DFT results

Formula; Case; Theory; Remark; Highest-frequency Γ mode without LO–TO splitting [1/cm]; measured
ferroelectric sodium nitrite; 10 GPa; DFT-PBEsol; without LO-TO splitting; 1383; "NaNO2 (ferroelectric, Imm2) at ambient pressure: highest zone-centre phonon 1320 cm⁻¹ (298 K, nu1 internal mode, A1; only TO frequencies listed)"